First-principles data

crystal & symmetry & functional & remark & result & observed \\
\hline
Y₆ZnTe₃Se₂ & No. 12 & r2SCAN+rVV10 & - & average Bader volume of Y 16.9 Å3; average Bader volume of Zn 34.0 Å3; average Bader volume of Te 39.9 Å3; average Bader volume of Se 32.5 Å3 & - \\
NbMn4Ni15 & P4/mmm & DFT (r2SCAN) & - & volume 11.4 Å³/atom & - \\
Zn₃Al₂ & No. 166 & DFT (r2SCAN) & metallic, and in good metals electrons carry most of the heat & bulk/shear modulus ratio 2.43; longitudinal elastic wave velocity (vl) 4.94 km s⁻¹; shear sound velocity 2.55 km s⁻¹; mean acoustic wave velocity 2.85 km s⁻¹; Debye characteristic temperature 344 K; minimum lattice thermal conductivity 0.91 W/(m K) & - \\
Rb₂CoRh₂S₄ & No. 69 & DFT (r2SCAN) & - & average Bader volume of Rb 27.2 Å3; average Bader volume of Co 12.7 Å3; average Bader volume of Rh 19.3 Å3; average Bader volume of S 26.4 Å3 & - \\
ZnNiTe & No. 160 & r2SCAN+rVV10 & - & ε″ (interband, 0.5 eV) 19; ε″ (interband, 0.75 eV) 23; ε″ (interband, 1 eV) 7.7; ε″ (interband, 1.25 eV) 4.7; ε″ (interband, 1.5 eV) 8.7; ε″ (interband, 2 eV) 13 & - \\
ZrNi₁₂Al₃ & No. 123 & DFT (r2SCAN) & - & average Bader volume of Zr 11.7 Å3; average Bader volume of Ni 13.0 Å3; average Bader volume of Al 5.2 Å3 & - \\
TlI-type thallous bromide & - & r2SCAN+rVV10 & - & pressure derivative of the band gap -132 meV/GPa; calculated volume deformation potential of the band gap aV 2.95 eV; calculated hydrostatic deformation potential of the lowest direct gap (dE/d ln V) 2.11 eV; modulus of hydrostatic compression 22.3 GPa & TlBr (Pm-3m): bulk modulus 22.4 GPa \\
BaCu₂RhF₈ & No. 12 & DFT (r2SCAN) & - & dNN(Cu–F) 1.88 angstrom; dNN(Rh–F) 1.98 angstrom; dNN(Ba–F) 2.68 angstrom & - \\